Calculated properties

According to HSE06, C on Si's site with added H near the interface of pseudomorphic Si0.75Ge0.25 on Si(001) (3.4 Å from interface 1 on the Si₀.₇₅Ge₀.₂₅ side) (remark: one site in one model; this method missed its lab check) has an isotropic 29Si hyperfine splitting constant of the atom bearing the most spin density, in the 0 charge state of -137.4 MHz.